## Ca4TiSiO8 (Cmmm)
LDA results
remark: doubtful: it includes the strain energy of another functional's geometry
energy of mixing from Ca2SiO4 and Ca2TiO4 in the I4/mmm structure: -23.19 meV/atom